Calculated properties

## BiSbTe3 (P21/m)
r2SCAN+rVV10 results
E_f: -0.2 eV/atom